Simulation summary

## NiScSi3 [Cmmm], r²SCAN meta-GGA geometry, axes labelled b, a, c from longest to shortest
HSE06 + Boltzmann transport with a constant mean free path results
remark: the same calculation in r2SCAN missed its lab check; a component's sign depends on the scattering that is assumed; so anisotropic that a polycrystal's value can lie far from the mean
ordinary low-field Hall coefficient R_H for B ∥ a at 295 K (negative for electrons): -1.60 ×10⁻¹⁰ m³/C
ordinary R_H at 295 K (H ∥ b, low-field limit, negative if electron-like): 4.17 ×10⁻¹⁰ m³/C
R_H (ordinary, B → 0, B ∥ c, T = 295 K, negative if electron-like): -3.38 ×10⁻¹⁰ m³/C
direction-averaged ordinary low-field Hall coefficient R_H at 295 K (negative for electrons): -0.268 ×10⁻¹⁰ m³/C

## AgIn3Zr5 [P6_3/mcm], r2SCAN-relaxed structure
PBEsol + Boltzmann transport with a constant mean free path results
remark: the same calculation in r2SCAN missed its lab check; a component's sign depends on the scattering that is assumed; so anisotropic that a polycrystal's value can lie far from the mean
ordinary low-field Hall coefficient R_H for B ∥ a at 295 K (negative for electrons): 0.573 ×10⁻¹⁰ m³/C
R_H (ordinary, B → 0, B ∥ c, T = 295 K, negative if electron-like): 4.34 ×10⁻¹⁰ m³/C
direction-averaged ordinary low-field Hall coefficient R_H at 295 K (negative for electrons): 1.83 ×10⁻¹⁰ m³/C

## Cu2ZnZr [Fm-3m], r2SCAN-relaxed structure
r²SCAN + Boltzmann transport with a constant relaxation time results
remark: this method missed its lab check on Hall coefficients for a constant mean free path
initial slope dρ_H/dB of the ordinary Hall resistivity at 295 K (negative if electron-like): 1.05 ×10⁻¹⁰ m³/C

## La7Ni3 [P6_3mc], r2SCAN-relaxed structure
r²SCAN + Boltzmann transport with a constant relaxation time results
remark: this method missed its lab check on Hall coefficients for a constant mean free path
ordinary low-field Hall coefficient R_H for B ∥ a at 295 K (negative for electrons): 3.56 ×10⁻¹⁰ m³/C
R_H (ordinary, B → 0, B ∥ c, T = 295 K, negative if electron-like): -9.95 ×10⁻¹⁰ m³/C
direction-averaged ordinary low-field Hall coefficient R_H at 295 K (negative for electrons): -0.941 ×10⁻¹⁰ m³/C

## Zr5Pb3Te [P63/mcm], r2SCAN structure
LAK + Boltzmann transport with a constant relaxation time results
remark: the same calculation in r2SCAN missed its lab check on Hall coefficients for a constant mean free path
ordinary low-field Hall coefficient R_H for B ∥ a at 295 K (negative for electrons): 30.7 ×10⁻¹⁰ m³/C
R_H (ordinary, B → 0, B ∥ c, T = 295 K, negative if electron-like): -20.2 ×10⁻¹⁰ m³/C
direction-averaged ordinary low-field Hall coefficient R_H at 295 K (negative for electrons): 13.7 ×10⁻¹⁰ m³/C

## rocksalt lanthanum monosulphide [Fm-3m], r2SCAN-relaxed structure
LAK + Boltzmann transport with a constant relaxation time results
remark: the same calculation in r2SCAN missed its lab check on Hall coefficients for a constant mean free path; without dispersion, so weakly bound layers or chains may lie too far apart
initial slope dρ_H/dB of the ordinary Hall resistivity at 295 K (negative if electron-like): -2.82 ×10⁻¹⁰ m³/C

## WC-type tantalum(III) nitride, r2SCAN-relaxed structure
r²SCAN + Boltzmann transport with a constant relaxation time results
remark: this method missed its lab check on Hall coefficients for a constant mean free path; its Fermi surface is small, so slight doping could change this greatly
ordinary low-field Hall coefficient R_H for B ∥ a at 295 K (negative for electrons): 446 ×10⁻¹⁰ m³/C
R_H (ordinary, B → 0, B ∥ c, T = 295 K, negative if electron-like): 354 ×10⁻¹⁰ m³/C
direction-averaged ordinary low-field Hall coefficient R_H at 295 K (negative for electrons): 415 ×10⁻¹⁰ m³/C

## YPtP [P-6m2], r2SCAN structure
r²SCAN + spin-orbit coupling + Boltzmann transport with a constant relaxation time results
remark: the same calculation in r2SCAN missed its lab check on Hall coefficients for a constant mean free path; a component's sign depends on the scattering that is assumed
ordinary low-field Hall coefficient R_H for B ∥ a at 295 K (negative for electrons): -0.150 ×10⁻¹⁰ m³/C
R_H (ordinary, B → 0, B ∥ c, T = 295 K, negative if electron-like): 13.0 ×10⁻¹⁰ m³/C
direction-averaged ordinary low-field Hall coefficient R_H at 295 K (negative for electrons): 4.22 ×10⁻¹⁰ m³/C

## Au3Hf [Pmmn], cell edges ordered a < c < b
r²SCAN + Boltzmann transport with electron-phonon scattering results
remark: this method missed its lab check on Hall coefficients for a constant mean free path; so anisotropic that a polycrystal's value can lie far from the mean
ordinary low-field Hall coefficient R_H for B ∥ a at 295 K (negative for electrons): -3.60 ×10⁻¹⁰ m³/C
ordinary R_H at 295 K (H ∥ b, low-field limit, negative if electron-like): -1.27 ×10⁻¹⁰ m³/C
R_H (ordinary, B → 0, B ∥ c, T = 295 K, negative if electron-like): -1.17 ×10⁻¹⁰ m³/C
direction-averaged ordinary low-field Hall coefficient R_H at 295 K (negative for electrons): -2.01 ×10⁻¹⁰ m³/C
phonon-limited Hall mobility at 295 K from direction-averaged transport coefficients: 9.7 cm² V⁻¹ s⁻¹

## Cu2LaSn2 [P4/nmm], r2SCAN-relaxed structure
r²SCAN + spin-orbit coupling + Boltzmann transport with a constant mean free path results
remark: the same calculation in r2SCAN missed its lab check
ordinary low-field Hall coefficient R_H for B ∥ a at 295 K (negative for electrons): 4.27 ×10⁻¹⁰ m³/C
R_H (ordinary, B → 0, B ∥ c, T = 295 K, negative if electron-like): 4.04 ×10⁻¹⁰ m³/C
direction-averaged ordinary low-field Hall coefficient R_H at 295 K (negative for electrons): 4.20 ×10⁻¹⁰ m³/C

## LaRhAs [I41md], r2SCAN structure
PBEsol + Boltzmann transport with a constant mean free path results
remark: the same calculation in r2SCAN missed its lab check; a component's sign depends on the scattering that is assumed
ordinary low-field Hall coefficient R_H for B ∥ a at 295 K (negative for electrons): 4.04 ×10⁻¹⁰ m³/C
R_H (ordinary, B → 0, B ∥ c, T = 295 K, negative if electron-like): 0.291 ×10⁻¹⁰ m³/C
direction-averaged ordinary low-field Hall coefficient R_H at 295 K (negative for electrons): 2.79 ×10⁻¹⁰ m³/C

## LaRh2Si2 [I4/mmm], r2SCAN-relaxed structure
HSE06 + Boltzmann transport with a constant relaxation time results
remark: the same calculation in r2SCAN missed its lab check on Hall coefficients for a constant mean free path; a component's sign depends on the scattering that is assumed
ordinary low-field Hall coefficient R_H for B ∥ a at 295 K (negative for electrons): 5.63 ×10⁻¹⁰ m³/C
R_H (ordinary, B → 0, B ∥ c, T = 295 K, negative if electron-like): 4.52 ×10⁻¹⁰ m³/C
direction-averaged ordinary low-field Hall coefficient R_H at 295 K (negative for electrons): 5.26 ×10⁻¹⁰ m³/C

## β-tantalum heminitride, r2SCAN-relaxed structure
PBEsol + Boltzmann transport with a constant relaxation time results
remark: the same calculation in r2SCAN missed its lab check on Hall coefficients for a constant mean free path; so anisotropic that a polycrystal's value can lie far from the mean
ordinary low-field Hall coefficient R_H for B ∥ a at 295 K (negative for electrons): -1.95 ×10⁻¹⁰ m³/C
R_H (ordinary, B → 0, B ∥ c, T = 295 K, negative if electron-like): 0.730 ×10⁻¹⁰ m³/C
direction-averaged ordinary low-field Hall coefficient R_H at 295 K (negative for electrons): -1.05 ×10⁻¹⁰ m³/C

## BaNi2P2 [I4/mmm], r2SCAN structure
PBEsol + Boltzmann transport with a constant relaxation time results
remark: the same calculation in r2SCAN missed its lab check on Hall coefficients for a constant mean free path; a component's sign depends on the scattering that is assumed; so anisotropic that a polycrystal's value can lie far from the mean
ordinary low-field Hall coefficient R_H for B ∥ a at 295 K (negative for electrons): -0.891 ×10⁻¹⁰ m³/C
R_H (ordinary, B → 0, B ∥ c, T = 295 K, negative if electron-like): -0.005 ×10⁻¹⁰ m³/C
direction-averaged ordinary low-field Hall coefficient R_H at 295 K (negative for electrons): -0.596 ×10⁻¹⁰ m³/C

## Heusler Pd2ScSn, r2SCAN-relaxed structure
LAK + Boltzmann transport with a constant relaxation time results
remark: the same calculation in r2SCAN missed its lab check on Hall coefficients for a constant mean free path
initial slope dρ_H/dB of the ordinary Hall resistivity at 295 K (negative if electron-like): 3.53 ×10⁻¹⁰ m³/C

## B2 MgY [Pm-3m], r2SCAN-relaxed structure
LAK + Boltzmann transport with a constant relaxation time results
remark: the same calculation in r2SCAN missed its lab check on Hall coefficients for a constant mean free path; the mean Hall coefficient's sign depends on the scattering that is assumed
initial slope dρ_H/dB of the ordinary Hall resistivity at 295 K (negative if electron-like): 1.07 ×10⁻¹⁰ m³/C

## Th3P4-type La3Se4, r2SCAN-relaxed structure
r²SCAN + spin-orbit coupling + Boltzmann transport with a constant relaxation time results
remark: the same calculation in r2SCAN missed its lab check on Hall coefficients for a constant mean free path; without dispersion, so weakly bound layers or chains may lie too far apart
initial slope dρ_H/dB of the ordinary Hall resistivity at 295 K (negative if electron-like): -12.2 ×10⁻¹⁰ m³/C

## AlBaFGe [P4/nmm], r2SCAN-relaxed structure
r²SCAN + Boltzmann transport with a constant mean free path results
remark: this method missed its lab check; the mean Hall coefficient's sign depends on the scattering that is assumed; may not be converged; the bands' parts of the mean Hall coefficient nearly cancel, so unequal scattering could change even its sign; so anisotropic that a polycrystal's value can lie far from the mean; numerically unsure, as it hardly conducts in one direction
ordinary low-field Hall coefficient R_H for B ∥ a at 295 K (negative for electrons): 54.8 ×10⁻¹⁰ m³/C
R_H (ordinary, B → 0, B ∥ c, T = 295 K, negative if electron-like): 20.6 ×10⁻¹⁰ m³/C
direction-averaged ordinary low-field Hall coefficient R_H at 295 K (negative for electrons): 43.4 ×10⁻¹⁰ m³/C

## C2ClLa2 [C2/c], r2SCAN-optimized geometry with lattice parameters b < c < a
HSE06 + Boltzmann transport with a constant mean free path results
remark: the same calculation in r2SCAN missed its lab check; the mean Hall coefficient's sign depends on the scattering that is assumed; so anisotropic that a polycrystal's value can lie far from the mean; numerically unsure, as it hardly conducts in one direction
direction-averaged ordinary low-field Hall coefficient R_H at 295 K (negative for electrons): 10.9 ×10⁻¹⁰ m³/C

## ScSn2 [I41/amd], r2SCAN structure
HSE06 + Boltzmann transport with a constant relaxation time results
remark: the same calculation in r2SCAN missed its lab check on Hall coefficients for a constant mean free path; so anisotropic that a polycrystal's value can lie far from the mean
ordinary low-field Hall coefficient R_H for B ∥ a at 295 K (negative for electrons): -3.09 ×10⁻¹⁰ m³/C
R_H (ordinary, B → 0, B ∥ c, T = 295 K, negative if electron-like): -0.851 ×10⁻¹⁰ m³/C
direction-averaged ordinary low-field Hall coefficient R_H at 295 K (negative for electrons): -2.35 ×10⁻¹⁰ m³/C

## NbS3-HP [P21/m], r2SCAN structure, axes b < a < c
LAK + Boltzmann transport with a constant mean free path results
remark: the same calculation in r2SCAN missed its lab check; without dispersion, so weakly bound layers or chains may lie too far apart; a component's sign depends on the scattering that is assumed; so anisotropic that a polycrystal's value can lie far from the mean; numerically unsure, as it hardly conducts in one direction
direction-averaged ordinary low-field Hall coefficient R_H at 295 K (negative for electrons): -16.3 ×10⁻¹⁰ m³/C

## CaNiIn2 [Cmcm], r2SCAN structure, axes a < c < b
LAK + Boltzmann transport with a constant mean free path results
remark: the same calculation in r2SCAN missed its lab check; a component's sign depends on the scattering that is assumed
ordinary low-field Hall coefficient R_H for B ∥ a at 295 K (negative for electrons): -0.184 ×10⁻¹⁰ m³/C
ordinary R_H at 295 K (H ∥ b, low-field limit, negative if electron-like): 3.54 ×10⁻¹⁰ m³/C
R_H (ordinary, B → 0, B ∥ c, T = 295 K, negative if electron-like): -1.65 ×10⁻¹⁰ m³/C
direction-averaged ordinary low-field Hall coefficient R_H at 295 K (negative for electrons): 0.571 ×10⁻¹⁰ m³/C

## hexagonal copper(II) sulphide, r2SCAN-relaxed structure
PBEsol + Boltzmann transport with a constant relaxation time results
remark: the same calculation in r2SCAN missed its lab check on Hall coefficients for a constant mean free path; so anisotropic that a polycrystal's value can lie far from the mean
ordinary low-field Hall coefficient R_H for B ∥ a at 295 K (negative for electrons): 3.36 ×10⁻¹⁰ m³/C
R_H (ordinary, B → 0, B ∥ c, T = 295 K, negative if electron-like): 6.58 ×10⁻¹⁰ m³/C
direction-averaged ordinary low-field Hall coefficient R_H at 295 K (negative for electrons): 4.43 ×10⁻¹⁰ m³/C

## CsCl-type LuPd [Pm-3m], r2SCAN-relaxed structure
PBEsol + Boltzmann transport with a constant mean free path results
remark: the same calculation in r2SCAN missed its lab check
initial slope dρ_H/dB of the ordinary Hall resistivity at 295 K (negative if electron-like): -0.791 ×10⁻¹⁰ m³/C

## vanadium metal [Im-3m]
PBEsol + Boltzmann transport with electron-phonon scattering results
remark: the same calculation in r2SCAN missed its lab check on Hall coefficients for a constant mean free path; the mean free path is too short for Boltzmann transport to be reliable
initial slope dρ_H/dB of the ordinary Hall resistivity at 295 K (negative if electron-like): 0.661 ×10⁻¹⁰ m³/C
phonon-limited Hall mobility μ_H at 295 K: 2.9 cm² V⁻¹ s⁻¹

## La3Te4 [I-43d], r2SCAN-relaxed structure
LAK + Boltzmann transport with a constant mean free path results
remark: the same calculation in r2SCAN missed its lab check; without dispersion, so weakly bound layers or chains may lie too far apart
initial slope dρ_H/dB of the ordinary Hall resistivity at 295 K (negative if electron-like): -13.6 ×10⁻¹⁰ m³/C

## Sc5Re2C7 [Cmmm], r2SCAN structure, axes c < a < b
LAK + Boltzmann transport with a constant relaxation time results
remark: the same calculation in r2SCAN missed its lab check on Hall coefficients for a constant mean free path; a component's sign depends on the scattering that is assumed; so anisotropic that a polycrystal's value can lie far from the mean
ordinary low-field Hall coefficient R_H for B ∥ a at 295 K (negative for electrons): 6.74 ×10⁻¹⁰ m³/C
ordinary R_H at 295 K (H ∥ b, low-field limit, negative if electron-like): 0.497 ×10⁻¹⁰ m³/C
R_H (ordinary, B → 0, B ∥ c, T = 295 K, negative if electron-like): 19.9 ×10⁻¹⁰ m³/C
direction-averaged ordinary low-field Hall coefficient R_H at 295 K (negative for electrons): 9.06 ×10⁻¹⁰ m³/C

## Ga3Pt2 [P-3m1], r2SCAN-relaxed structure
r²SCAN + Boltzmann transport with a constant relaxation time results
remark: this method missed its lab check on Hall coefficients for a constant mean free path
ordinary low-field Hall coefficient R_H for B ∥ a at 295 K (negative for electrons): 5.28 ×10⁻¹⁰ m³/C
R_H (ordinary, B → 0, B ∥ c, T = 295 K, negative if electron-like): 4.48 ×10⁻¹⁰ m³/C
direction-averaged ordinary low-field Hall coefficient R_H at 295 K (negative for electrons): 5.02 ×10⁻¹⁰ m³/C

## InLa2Ni2 [P4/mbm], r2SCAN-relaxed structure
r²SCAN + Boltzmann transport with a constant mean free path results
remark: this method missed its lab check; the mean Hall coefficient's sign depends on the scattering that is assumed
ordinary low-field Hall coefficient R_H for B ∥ a at 295 K (negative for electrons): 2.45 ×10⁻¹⁰ m³/C
R_H (ordinary, B → 0, B ∥ c, T = 295 K, negative if electron-like): 1.10 ×10⁻¹⁰ m³/C
direction-averaged ordinary low-field Hall coefficient R_H at 295 K (negative for electrons): 2.00 ×10⁻¹⁰ m³/C

## InTaSe2 [P-6m2], r2SCAN structure
LAK + Boltzmann transport with a constant relaxation time results
remark: the same calculation in r2SCAN missed its lab check on Hall coefficients for a constant mean free path; the lattice has imaginary phonons at 295 K in one or more functionals; a component's sign depends on the scattering that is assumed
ordinary low-field Hall coefficient R_H for B ∥ a at 295 K (negative for electrons): 3.77 ×10⁻¹⁰ m³/C
R_H (ordinary, B → 0, B ∥ c, T = 295 K, negative if electron-like): -2.10 ×10⁻¹⁰ m³/C
direction-averaged ordinary low-field Hall coefficient R_H at 295 K (negative for electrons): 1.82 ×10⁻¹⁰ m³/C

## elemental magnesium [Im-3m]
r²SCAN + Boltzmann transport with electron-phonon scattering results
remark: this method missed its lab check on Hall coefficients for a constant mean free path; the lattice has imaginary phonons at 295 K in one or more functionals; the phonons aren't converged
initial slope dρ_H/dB of the ordinary Hall resistivity at 295 K (negative if electron-like): -0.160 ×10⁻¹⁰ m³/C
phonon-limited Hall mobility μ_H at 295 K: 2.6 cm² V⁻¹ s⁻¹

## Al9Co2 [P2_1/c], crystal structure from r²SCAN, cell edges a, b, c in order of increasing length
LAK + Boltzmann transport with a constant relaxation time results
remark: the same calculation in r2SCAN missed its lab check on Hall coefficients for a constant mean free path; so anisotropic that a polycrystal's value can lie far from the mean
direction-averaged ordinary low-field Hall coefficient R_H at 295 K (negative for electrons): 1.75 ×10⁻¹⁰ m³/C